With r2SCAN, we obtain for AlGe5 (space group Cmcm) (no spin) an E_f of 0.0 eV atom⁻¹.

Calculations on ZrTiVMn3 (space group P4mm, tetragonal) with r2SCAN yield a largest atomic magnetic moment of 3.43 μ_B, a saturation magnetic polarisation J_s of 0.58 T and an absolute value of the spin polarization at E_F of 32 %.

With r2SCAN, we obtain for the (11-20) surface of VCrAl (space group P-3m1) a WF of 4.6 eV.

Calculations on AlOsO4 (space group P-1, triclinic) with r2SCAN yield a total magnetic moment per atom of 0.0 μB/atom.